## BaPtTl (001) in P4/nmm
DFT-r2SCAN results
surface energy γ: 0.5 J/m²

## PaON (103) in P4/nmm
DFT-r2SCAN results
remark: perhaps lowered by a distortion
surface energy γ: 0.9 J/m²

## Zn₂NI (011) in Pnma, same orientation, cut at a different position
r2SCAN+rVV10 results
remark: may be polar
surface energy γ: 1.1 J/m²

## ordered Hg₀.₇₅Cd₀.₂₅Te (210) in P-43m
DFT-PBE results
surface energy γ: 0.1 J/m²

## AcAlGe (101) in Imma
DFT-r2SCAN results
surface energy γ: 0.9 J/m²

## Pt₂In₃ (10-10) in P-3m1
DFT-PBE results
surface energy γ: 0.8 J/m²

## ThCuSi (10-12) in P6₃/mmc
DFT-r2SCAN results
surface energy γ: 1.4 J/m²

## CsCuO (100) in Cmcm
r2SCAN+rVV10 results
surface energy γ: 0.3 J/m²

## L12 Pt3In in Pm-3m, (110) surface
DFT-PBE results
surface energy γ: 1.4 J/m²

## CsBa₄Pt₄Au (100) in Cm
DFT-PBE results
surface energy γ: 0.1 J/m²

## CsCa(CN)₃ (311) in Fm-3m
r2SCAN+rVV10 results
surface energy γ: 0.4 J/m²

## rhodium(III) oxide(II), (100) facet
DFT-r2SCAN results
surface energy γ: 1.6 J/m²